[PBE+D3(BJ)] Cs2O, (11-20)-cut slab, around 8 angstroms thick, outermost cesium swapped out for potassium: VBM depth below vacuum = 1.9 eV
[rev-vdW-DF2] S2Se2SnTi (Cm, monoclinic), 2D form, 2-layer stack: average DOS within approximately ±0.2 eV of the Fermi level = 0.218 states/eV per atom